| formula | symmetry | method | result |
|---|---|---|---|
| MnCu3Te2S2 | Cmm2 | r²SCAN | theoretical density 5.26 g/cm3; energy relative to competing phases 72 meV atom⁻¹; crystal binding energy relative to isolated atoms 3.49 eV atom⁻¹; Fermi-level density of states 0.37 per eV per atom |
| GaCu3Li2Si2 | Amm2 | r²SCAN | magnetic moment per atom 0.00 Bohr magnetons per atom |
| Pa2O4S | Cmmm | r²SCAN | theoretical density 7.40 g/cm3; energy relative to competing phases -29 meV atom⁻¹; crystal binding energy relative to isolated atoms 7.33 eV atom⁻¹ |
| NbTiCsO5 | C2/m | r²SCAN | shear modulus 38 GPa; tensile modulus 97 GPa |
| NiLa2CaO6 | P2_1/c | r2SCAN+U | magnetic moment per atom 0.00 Bohr magnetons per atom |
| ScLiS2 | P-3m1 | r²SCAN | bulk elastic modulus 56 GPa |
| La4O4S3 | Amm2 | HSE06 | theoretical minimum vertical gap between the valence and conduction bands 3.34 eV |
| Cs2ScInBr6 | I4/m | r2SCAN+rVV10 | magnetic moment per atom 0.00 Bohr magnetons per atom |
| Y2Pt2HgPb2 | P-4m2 | r²SCAN | ΔHf -0.74 eV atom⁻¹ |
| HfLuNS2 | P2_1/c | HSE06 | theoretical energy gap 2.87 eV |
| ZnRh8 | I4/mmm | r²SCAN | theoretical energy gap 0.00 eV |
| LuOI | Amm2 | r2SCAN+rVV10 | magnetic moment per atom 0.00 Bohr magnetons per atom |